Calculated properties

At the r2SCAN level, C interstitial (C_i) near the interface, nitrided SiO2 on 4H-SiC polar faces (5.4 Å into the 4H-SiC from interface 2, the C face, (000-1), of 4H-SiC against nitrided SiO2, bonded to 1 C + 2 Si at charge +2, bonded to 4 Si at charge -2) (remark: one site in one model; shallow levels aren't counted; the defect moves or rebonds away from this site; its depth differs with its charge) shows a favored charge state with the Fermi energy at the 4H-SiC VBM of 2 e and a stable defect charge in the n-type limit (EF = E_CBM) of 4H-SiC of -2 e. At the r2SCAN level, interstitial carbon near the 4H-SiC(0001)/Al2O3 interface (0.6 Å from interface 2 on the amorphous Al2O3 side, C face (000-1) of 4H-SiC, q = +2: 1 C + 1 O bonds, q = -4: 1 Al + 1 C + 1 O bonds) (remark: one site in one model; shallow levels aren't counted; includes a wider rearrangement of the stack) shows a favored charge state with the Fermi energy at the 4H-SiC VBM of 0.00 e and a stable defect charge in the n-type limit (EF = E_CBM) of 4H-SiC of -4 e.